Computed values

* As₂Cd₃GeS₂ (P-4m2), (100) facet: r2SCAN surface energy 0.5 J/m2